r2SCAN on r2SCAN+rVV10 geometries gives a C atom (bonded to H, C and 2 Co) of intact adsorbed dicobalt hexacarbonyl tert-butylacetylene on surface-hydroxylated m-HfO$_2$(-111) (2.3 OH_t and 2.3 OH_br per nm²) (coverage 0.76 × 10¹⁴ cm⁻²) (remark: less sure, as electrons probably drifted into a level that the hole pulls down) a Bader charge of C (with the core hole, counting its charge) of -1.22 e and an adsorbate's gain of Bader electrons with the core hole (which overstates the charge transfer) of 0.13. r2SCAN on r2SCAN+rVV10 geometries gives a C atom (in a molecule with no bond to the surface; bonded to 2 C and Si) of intact adsorbed SiPh(OMe)3 on (0001) face of beta-Si$_3$N$_4$ bearing 6.0 NH$_2$ and 6.0 NH species per square nanometre (coverage 0.67 × 10¹⁴ cm⁻²) a Bader charge of C (ground state) of -0.75 e. r2SCAN on r2SCAN+rVV10 geometries predicts that a C atom (bonded to 2 F and C, and to Ge of the surface; C-F 1.36 to 1.37 Å, C-C 1.50 Å, C-surface Ge 2.03 Å) of intact adsorbed hexafluorobutadiene on bare Ge(100), with buckled dimers (p(2×2)) (coverage 0.78 per nm²) has a Bader charge of C (ground state) of 0.97 e, a Bader charge of C (with the core hole, counting its charge) of 0.18 e and an adsorbate's gain of Bader electrons with the core hole (which overstates the charge transfer) of 0.53. r2SCAN on r2SCAN+rVV10 geometries gives a C atom (bonded to O and Cr; one of 3 alike) of intact adsorbed Cr(CO)6 on Ru(0001), with a quarter layer of O in hcp hollows (2×2) (coverage 0.99 per nm²) (remark: at best metastable, as a reacted form is lower) a Bader charge of C (ground state) of 1.00 e, a Bader charge of C (with the core hole, counting its charge) of 0.36 e and an adsorbate's gain of Bader electrons with the core hole (which overstates the charge transfer) of 0.94. r2SCAN on r2SCAN+rVV10 geometries gives a C atom (in C6H14O2Ti; bonded to H, O and 2 C; one of 2 alike) of the adsorbed product of the step O-H* + O-Ti(OiPr)3* → (O)2Ti(OiPr)2* + iPrOH (earlier: Ti(OiPr)4 binds at O-H and loses OiPr as iPrOH) on amorphous InGaZnO4 with 6.9 OH per nm² (coverage 0.86 per nm²) (remark: one small patch, and a learned potential made the glass; the surface is metastable, as it has a lower form; the product may have lower forms) a Bader charge of C (ground state) of 0.58 e, a Bader charge of C (with the core hole, counting its charge) of -0.51 e, an adsorbate's gain of Bader electrons with the core hole (which overstates the charge transfer) of 0.17 and a range of the initial-state C 1s shifts over the like atoms (highest less lowest) of 0.08 eV. r2SCAN on r2SCAN+rVV10 geometries predicts that a C atom (bonded to 3 H and N) of intact adsorbed MeNH2 on pristine molybdenum (110) substrate (coverage 0.89 × 10¹⁴ cm⁻²) has a Bader charge of C (ground state) of 0.31 e, a Bader charge of C (with the core hole, counting its charge) of -0.82 e and an adsorbate's gain of Bader electrons with the core hole (which overstates the charge transfer) of 0.41. DFT-r2SCAN gives a C$_{\mathrm{Si}}$-Ge$_{\mathrm{Si}}$ pair in 4H-silicon carbide (4H, charge 0, sites Si[4 C, 1.89–1.90 Å] and Si[4 C, 1.88–1.89 Å]) a Bader charge of C (one atom 3.1 Å from the defect's centre, the higher in value of 2 sorts there) of -2.04 e, a Bader charge of Si (one atom 3.4 Å from the defect's centre) of 2.75 e, a Bader charge of C (one atom 3.9 Å from the defect's centre) of -2.75 e, a Bader charge of Si (mean over 3 atoms 4.0 Å from the defect's centre) of 2.74 e and a Bader charge of Si (one atom 4.5 Å from the defect's centre) of 2.74 e. r2SCAN on r2SCAN+rVV10 geometries predicts that a C atom (bonded to O and Co) of intact adsorbed CoCp(CO)2 on bare AlN(10-10) (coverage 1.08 per nm²) has a Bader charge of C (ground state) of 0.74 e. r2SCAN on r2SCAN+rVV10 geometries gives a C atom (bonded to 3 H and N; one of 6 alike) of intact adsorbed SiH(NMe2)3 on dried a-SiO$_2$ slab with a free OH coverage of 1.4 nm⁻² and strained Si exposed at the surface (coverage 0.69 × 10¹⁴ cm⁻²) (remark: one small patch, and a learned potential made the glass; the surface is metastable, as it has a lower form; at best metastable, as a reacted form is lower) a Bader charge of C (ground state) of 0.37 e, a Bader charge of C (with the core hole, counting its charge) of -0.73 e, an adsorbate's gain of Bader electrons with the core hole (which overstates the charge transfer) of 0.07 and a range of the initial-state C 1s shifts over the like atoms (highest less lowest) of 0.59 eV. r2SCAN on r2SCAN+rVV10 geometries gives a C atom (in C5H12CuNO; bonded to 2 H, N and C) of the adsorbed product of the step Si-H* + Cu(dmap)2 → Si-Cu(dmap)* + Hdmap (dmap = 1-dimethylamino-2-propoxo) on Si(100)-(2×1):H with H–Si–Si–H dimers (coverage 0.85 × 10¹⁴ cm⁻²) (remark: the product may have lower forms) a Bader charge of C (ground state) of 0.32 e, a Bader charge of C (with the core hole, counting its charge) of -0.76 e and an adsorbate's gain of Bader electrons with the core hole (which overstates the charge transfer) of 0.26. DFT-r2SCAN gives an extra C atom in amorphous W4N (in one cell, at the highest saddle of the easiest endless path, with nearby atoms W 2.01, W 2.07, W 2.24, W 2.24, W 2.54 Å away) (remark: a learned potential made the glass) a Bader charge of C of -1.32 e, a rough partial volume of C of 4.2 Å³ and a largest displacement of a host atom (one of W) of 0.48 Å. r2SCAN on r2SCAN+rVV10 geometries predicts that a C atom (in C3H9Si; bonded to 3 H and Si; one of 3 alike) of reacted SiMe3Cl (split into C3H9Si (on O) and Cl (on Zr)) on hydroxylated monoclinic ZrO2(001), with 7.5 bridging OH per nm² (coverage 0.93 per nm²) (remark: other products may be lower) has a Bader charge of C (ground state) of -0.75 e, a Bader charge of C (with the core hole, counting its charge) of -1.41 e, an adsorbate's gain of Bader electrons with the core hole (which overstates the charge transfer) of 0.11 and a range of the initial-state C 1s shifts over the like atoms (highest less lowest) of 0.32 eV.